We ran DFT-r2SCAN on the (010) face of Ta2NbTe6 (C2/m) (5.4 Å thick film) and found that its density of states within about 0.2 eV of the Fermi level is 0.596 states/eV per atom.
When the (100) surface of orthorhombic PtSi (Pnma) (11.2 Å film) is calculated with optB86b-vdW, the density of states within about 0.2 eV of the Fermi level is 0.284 states/eV per atom.
When the (100) surface of PtNiSi2 (Pmn21) (10.6 Å film) is calculated with DFT-PBE, the density of states within about 0.2 eV of the Fermi level is 0.367 states/eV per atom.
When the (100) surface of VNbS4 (Cmmm) (12.3 Å film) is calculated with DFT-PBEsol, the density of states within about 0.2 eV of the Fermi level is 0.700 states/eV per atom.
We ran DFT-PBE on the (100) face of RuRh5 (C2/m) (11.3 Å thick film) and found that its density of states within about 0.2 eV of the Fermi level is 1.252 states/eV per atom.
We ran PW91 on the (100) face of FeMoSi2 (P21) (14.0 Å thick film) and found that its density of states within about 0.2 eV of the Fermi level is 0.778 states/eV per atom, its spin polarisation near the Fermi level is -2.24 % and its largest spin moment on one atom is 1.672 μB.
When the (110) face of Ru2FePb (Fm-3m) (4.4 Å thick film) is calculated with DFT-r2SCAN, the density of states within about 0.2 eV of the Fermi level is 0.543 states/eV per atom, the spin polarisation near the Fermi level is -2.03 % and the largest spin moment on one atom is 3.210 μB.
When TiNbO4 (Cmmm) is calculated with DFT-PBEsol, the density of states within about 0.2 eV of the Fermi level is 0.573 states/eV per atom.
We ran DFT-PBE on a (110)-cut slab of BN (ca. 9 Å thick, outermost boron exchanged for gallium) and found that its density of states within about 0.2 eV of the Fermi level is 0.198 states/eV per atom.
When B20 AlPt is calculated with DFT-r2SCAN (remark: doubtful), the density of states within about 0.2 eV of the Fermi level is 0.153 states/eV per atom.
We ran DFT (LDA) on PdTaNbS6 (Cm) and found that its density of states within about 0.2 eV of the Fermi level is 0.157 states/eV per atom.
When the (110) surface of TiMoCoAu (P4mm) (9.0 Å film) is calculated with DFT-PBEsol, the density of states within about 0.2 eV of the Fermi level is 1.204 states/eV per atom.